| compound | space group | case | method | remark | result |
|---|---|---|---|---|---|
| Pd5ZnP | P4/mmm | - | r2SCAN | - | lattice parameter a 3.8918 angstrom; lattice constant c 6.8036 angstrom |
| a single W adatom on monolayer MoS2 | - | unreacted with the surface | HSE06+D3(BJ)//r²SCAN+rVV10 | the same calculation in r2SCAN+rVV10 missed its lab check; rests on an intact structure that is metastable against reacting with the surface | energy gain on adsorption of an isolated atom, E(slab) + E(free atom) − E(adatom/slab) 2.06 eV |